| Compound | Space group | System | Theory | Remark | Result |
|---|---|---|---|---|---|
| orthorhombic platinum monosilicide | - | (001) surface, 11.9 Å thin film | PBE | - | D(E) averaged from about 0.2 eV below to about 0.2 eV above EF 0.317 states/eV per atom |
| AlGa3B2P6 | Pm | neutral P-on-Ga antisite (site 3 of 3), 24-atom cell, from the pure elements | MACE-MPA-0 (machine-learned potential) | - | formation energy 1.10 eV |
| monoclinic ordered W₀.₅Mo₀.₅Si₂ | C2/m, no. 12 | (100) surface, 15.7 Å thin film | PBEsol | - | D(E) averaged from about 0.2 eV below to about 0.2 eV above EF 0.326 states/eV per atom |
| rhombohedral Sc₂CSe | R3m, no. 160 | (112̄0) surface, 7.6 Å thin film | PBE0 | - | electron affinity 2.21 eV |
| CaC2-type barium dioxide | - | (001) surface, 6.9 Å thin film | PBE | - | mean NN distance 1.901 Å; geometric slab thickness excluding atomic radii 4.979 Å; minimum distance between any two atoms 1.511 Å |
| Pt2Al3 | P-3m1 | neutral Al vacancy (6-fold site), 30-atom cell | PBE | - | D(E) averaged from about 0.4 eV below to about 0.4 eV above EF 0.232 states/eV per atom |
| MoSe2 | - | P substituting for Se in a sheet, 12.5% P | PBEsol | doubtful: the moment doesn't fit the electron count, so bands are partly filled on this k-mesh | total spin moment ms of the cell 0.871 μ_B; highest spin moment of any atom 0.135 μ_B |
| trigonal ordered W₀.₅Mo₀.₅S₀.₅Se₁.₅ | P3m1, no. 156 | substitutional P impurity at the Se site (P_Se) (site 3 of 3), -2% biaxial strain in the (0001) plane, 1/12 doping | GFN1-xTB (tight binding) | - | computed max. energy gap near EF 0.670 eV; computed gap between the highest occupied and lowest unoccupied levels 0.000 eV |
| trigonal Cs₂Pb₂Sn₂O₇ | P3̄, no. 147 | - | PBEsol | - | formation energy per atom -1.48 eV/atom |
| monoclinic ordered Hf₀.₅Ti₀.₅O₂ | P2/c, no. 13 | - | PET-OMAD-S+D3(BJ) (machine-learned potential) | doubtful: it relaxed to a cell whose proportions differ from the given one's by over 8% | cell volume per atom 10.1 Å3/atom |
| tetragonal FeS (iron monosulfide) | P4/nmm, no. 129 | nanosheet, number of layers: 1 | PBE+D3(BJ) | - | electron work function 4.79 eV |
| trigonal TiSn₂Se₆ | P3̄m1, no. 164 | substitutional In impurity at the Sn site (In_Sn), 1 out of 8 | PBE+D3(BJ) | - | lattice constant a 3.742 Å; unit-cell parameter c 17.59 Å; mean dopant–neighbour distance over the 6 closest atoms 2.719 Å; lattice volume change on a per-atom basis -1.370 % |
| PtNi3Si8 | P4/mmm | Pd substituting for Ni (site 1 of 2), 1 in 6 | revPBE | - | D(E) averaged from about 0.4 eV below to about 0.4 eV above EF 0.302 states/eV per atom |
| Cs2PtCl6 | Fm-3m | S substituting for Cl, 1 in 24 | PBE | - | lattice constant a 10.60 Å; average distance from the dopant site to its nearest neighbor 2.282 Å; lattice volume change on a per-atom basis 0.106 % |
| InAlPAs | Pm | (010) surface, 14.3 Å film | PBE | doubtful: it includes the strain energy of another functional's geometry | surface energy per unit area 0.63 J/m2 |
| orthorhombic HfO₂ (hafnium(IV) oxide) | Pca2₁, no. 29 | (100) surface, 10.5 Å thin film | PBEsol | doubtful: it includes the strain energy of another functional's geometry | surface energy per unit area 1.58 J/m2 |